| Formula | Space group | Case | Theory | Remark | E_f [eV/atom] | measured |
|---|---|---|---|---|---|---|
| tetragonal ZrSi2N4 | I-42d | - | GGA-PBEsol | doubtful: it includes the strain energy of another functional's geometry | -1.28 | - |
| half-Heusler YNiBi | - | - | r²SCAN | - | -0.77 | - |
| monoclinic BaPbS2O6 | P2_1/m | - | SevenNet-l3i5 (machine-learned potential) | - | -1.75 | - |
| rhombohedral InScNP | R3m | - | GGA-PBE | doubtful: it includes the strain energy of another functional's geometry | -0.61 | - |
| orthorhombic ordered Cd0.5Mg0.5AlGaO4 | Imm2 | - | SevenNet-0 (machine-learned potential) | - | -2.31 | - |
| monoclinic ordered Si0.25Ge0.75O2 | P2 | - | r²SCAN | - | -2.07 | - |
| monoclinic ordered Sn0.5Ge0.5Bi2Se4 | Cm | two-dimensional (2D) nanosheet, 1 ML | r2SCAN+D3(BJ) | doubtful: it includes the strain energy of another functional's geometry | -0.34 | - |
| orthorhombic ordered Zr0.5Ti0.5Si | Pmn2_1 | - | PW91 | doubtful: it includes the strain energy of another functional's geometry | -0.82 | - |
| orthorhombic PdSeS | Pca2_1 | - | PET-OMAD-S (machine-learned potential) | - | -0.30 | - |
| MgBC | P-6m2 | - | PET-OMat-S (machine-learned potential) | - | 0.00 | - |
| rhombohedral GeSb2Se4 | R3m | - | LDA | - | -0.22 | - |
| SC16 gallium(III) arsenide | Pa-3 | - | PET-OMAD-S+D3(BJ) (machine-learned potential) | - | -0.17 | GaAs (F-43m): formation enthalpy = -71 kJ/mol (298 K) |